Simulation summary

When the surface reaction CH3C(O)O* + O* ⟶ CH2C(O)O* + OH* on the Mo(321) slab is calculated with harmonic transition-state theory on RPBE//rev-vdW-DF2, the log10 of the forward rate constant in s⁻¹ at 200 °C, per site at unit coverages is -6.1, the log10 of the forward rate constant in s⁻¹ at 300 °C, per site at unit coverages is -3.1, the log10 of the forward rate constant in s⁻¹ at 400 °C, per site at unit coverages is -0.9 and the lg(k_rev/s⁻¹) at 300 °C, site-normalised, unit coverages is 6.1.
We ran harmonic transition-state theory on rev-vdW-DF2 on the reaction Rh(MeCp)(chd)* + O* → Rh(cyclo[C(CH2)CHCHCHCH])(chd)* + OH* on Rh(211) (chd: 1,3-cyclohexadiene) (remark: this method missed its lab check on barriers) and found that its log10 of the forward rate constant in s⁻¹ at 200 °C, per site at unit coverages is 4.4, its log10 of the forward rate constant in s⁻¹ at 300 °C, per site at unit coverages is 5.8 and its log10 of the forward rate constant in s⁻¹ at 400 °C, per site at unit coverages is 6.8.
We ran harmonic transition-state theory on r2SCAN+rVV10//rev-vdW-DF2 on the reaction SiCl3N(C(CH3)(NCH(CH3)2))(CH(CH3)2)* → iPr-amd* + SiCl3* on Si-terminated NiSi2(111) (iPr-amd: N,N'-diisopropylacetamidinate) (remark: the same calculation in rev-vdW-DF2 missed its lab check on barriers; a lower, chelated state may have been missed; the saddle is mainly another motion than the bond's breaking) and found that its log10 of the forward rate coefficient in s⁻¹ at 200 °C is 2.8, its log10 of the forward rate coefficient in s⁻¹ at 300 °C is 4.2 and its log10 of the forward rate coefficient in s⁻¹ at 400 °C is 5.2.
When the reaction CH2CH* → CH2C* + H* on Si-terminated Mo5Si3(110) is calculated with harmonic transition-state theory on optB88-vdW//rev-vdW-DF2 (remark: the same calculation in rev-vdW-DF2 missed its lab check on barriers; the barrier may be too low, as DFT didn't follow the whole path), the log10 of the forward rate coefficient in s⁻¹ at 200 °C is 5.4, the log10 of the forward rate coefficient in s⁻¹ at 300 °C is 6.8, the log10 of the forward rate coefficient in s⁻¹ at 400 °C is 7.7 and the lg(k_rev/s⁻¹) at 300 °C, site-normalised, unit coverages is 4.5.
When the surface reaction CCHCHCHCHCC* + O* ⟶ CCHCHCCHCC* + OH* on the Ru(10-15) slab is calculated with harmonic transition-state theory on r2SCAN+rVV10//rev-vdW-DF2 (remark: the same calculation in rev-vdW-DF2 missed its lab check on barriers; the barrier may be far too high, as the path may not begin at the reactant's lowest pose), the log10 of the forward rate constant in s⁻¹ at 200 °C, per site at unit coverages is -2.8, the log10 of the forward rate constant in s⁻¹ at 300 °C, per site at unit coverages is 0.1, the log10 of the forward rate constant in s⁻¹ at 400 °C, per site at unit coverages is 2.2 and the lg(k_rev/s⁻¹) at 300 °C, site-normalised, unit coverages is -1.4.
We ran harmonic transition-state theory on optB88-vdW//rev-vdW-DF2 on CCCCC* dissociation into CCC* and C2* on Ir(111) (remark: the same calculation in rev-vdW-DF2 missed its lab check on barriers) and found that its log10 of the forward rate coefficient in s⁻¹ at 200 °C is -6.1, its log10 of the forward rate coefficient in s⁻¹ at 300 °C is -2.9, its log10 of the forward rate coefficient in s⁻¹ at 400 °C is -0.6 and its lg(k_rev/s⁻¹) at 300 °C, site-normalised, unit coverages is 2.3.
When the reaction Cu(acac)* → Cu(CH3C(O)CHC(CH2)O)* + H* on Al-terminated θ-CuAl2(001) (acac: acetylacetonate) is calculated with harmonic transition-state theory on rev-vdW-DF2 (remark: this method missed its lab check on barriers; the surface itself rearranges), the log10 of the forward rate coefficient in s⁻¹ at 200 °C is 0.0, the log10 of the forward rate coefficient in s⁻¹ at 300 °C is 2.4, the log10 of the forward rate coefficient in s⁻¹ at 400 °C is 4.1 and the lg(k_rev/s⁻¹) at 300 °C, site-normalised, unit coverages is 4.8.
When the reaction SiClN(C(CH3)(NCH(CH3)2))(CH(CH3)2)* → SiN(C(CH3)(NCH(CH3)2))(CH(CH3)2)* + Cl* on Ni-terminated δ-Ni2Si(100) (axes b < a < c) is calculated with harmonic transition-state theory on RPBE//rev-vdW-DF2, the log10 of the forward rate coefficient in s⁻¹ at 200 °C is 9.6, the log10 of the forward rate coefficient in s⁻¹ at 300 °C is 10.1 and the log10 of the forward rate coefficient in s⁻¹ at 400 °C is 10.5.
When scission of PH3* into PH2* and H* on the (011) face of PtSi terminated by Si (axes b < a < c) is calculated with harmonic transition-state theory on RPBE//rev-vdW-DF2, the log10 of the forward rate coefficient in s⁻¹ at 200 °C is 10.0, the log10 of the forward rate coefficient in s⁻¹ at 300 °C is 10.4, the log10 of the forward rate coefficient in s⁻¹ at 400 °C is 10.8, the lg(k_rev/s⁻¹) at 300 °C, site-normalised, unit coverages is 1.6 and the log10 of the reactive sticking probability at 300 °C is -3.0.
We ran harmonic transition-state theory on RPBE//rev-vdW-DF2 on the dissociation of adsorbed CHNCH into adsorbed HCN and CH on the Si-terminated CoSi2(111) surface and found that its log10 of the forward rate coefficient in s⁻¹ at 200 °C is 0.8, its log10 of the forward rate coefficient in s⁻¹ at 300 °C is 2.9, its log10 of the forward rate coefficient in s⁻¹ at 400 °C is 4.4 and its lg(k_rev/s⁻¹) at 300 °C, site-normalised, unit coverages is 7.6.
When N2* dissociation into 2 N* on the Si-terminated IrSi(011) surface (lattice parameters b < a < c) is calculated with harmonic transition-state theory on optB88-vdW//rev-vdW-DF2 (remark: the same calculation in rev-vdW-DF2 missed its lab check on barriers; a much lower path may exist), the log10 of the forward rate coefficient in s⁻¹ at 200 °C is -23.3, the log10 of the forward rate coefficient in s⁻¹ at 300 °C is -17.6, the log10 of the forward rate coefficient in s⁻¹ at 400 °C is -13.6, the lg(k_rev/s⁻¹) at 300 °C, site-normalised, unit coverages is -0.1 and the log10 of the reactive sticking probability at 300 °C is -29.6.
We ran harmonic transition-state theory on rev-vdW-DF2 on MoO(OH)N_ads → MoON_ads + OH_ads on Mo2N(001) (β phase, Mo/N surface termination) (remark: this method missed its lab check on barriers) and found that its log10 of the forward rate coefficient in s⁻¹ at 200 °C is 0.8, its log10 of the forward rate coefficient in s⁻¹ at 300 °C is 2.8, its log10 of the forward rate coefficient in s⁻¹ at 400 °C is 4.2 and its lg(k_rev/s⁻¹) at 300 °C, site-normalised, unit coverages is 9.5.
We ran harmonic transition-state theory on r2SCAN+rVV10//rev-vdW-DF2 on the reaction Ru(Cp)* → Ru(cyclo[CCHCHCHCH])* + H* on Al-terminated RuAl(100) (remark: the same calculation in rev-vdW-DF2 missed its lab check on barriers) and found that its log10 of the forward rate coefficient in s⁻¹ at 200 °C is -10.7, its log10 of the forward rate coefficient in s⁻¹ at 300 °C is -6.6, its log10 of the forward rate coefficient in s⁻¹ at 400 °C is -3.8 and its lg(k_rev/s⁻¹) at 300 °C, site-normalised, unit coverages is 3.3.
We ran harmonic transition-state theory on rev-vdW-DF2 on the reaction Al(CH3)I* → Al(CH3)* + I* on Al-terminated Al3Ti(110) (remark: this method missed its lab check on barriers) and found that its log10 of the forward rate coefficient in s⁻¹ at 200 °C is 11.9, its log10 of the forward rate coefficient in s⁻¹ at 300 °C is 12.0, its log10 of the forward rate coefficient in s⁻¹ at 400 °C is 12.0 and its lg(k_rev/s⁻¹) at 300 °C, site-normalised, unit coverages is 12.3.
We ran harmonic transition-state theory on rev-vdW-DF2 on scission of chemisorbed SiH into H and Si adatoms on Si-terminated NbSi2(10-12) (remark: this method missed its lab check on barriers) and found that its log10 of the forward rate coefficient in s⁻¹ at 200 °C is 6.1, its log10 of the forward rate coefficient in s⁻¹ at 300 °C is 7.4, its log10 of the forward rate coefficient in s⁻¹ at 400 °C is 8.3 and its lg(k_rev/s⁻¹) at 300 °C, site-normalised, unit coverages is 7.6.
When the reaction CHNH* → CH* + NH* on Cu(111) is calculated with harmonic transition-state theory on optB88-vdW//rev-vdW-DF2 (remark: the same calculation in rev-vdW-DF2 missed its lab check on barriers), the log10 of the forward rate coefficient in s⁻¹ at 200 °C is -3.7, the log10 of the forward rate coefficient in s⁻¹ at 300 °C is -0.9, the log10 of the forward rate coefficient in s⁻¹ at 400 °C is 1.1 and the lg(k_rev/s⁻¹) at 300 °C, site-normalised, unit coverages is 6.3.